Calculated properties

* wurtzite AlN [P6_3mc]: TASK calculated min. direct gap minus Eg (TASK mGGA) 0.00 eV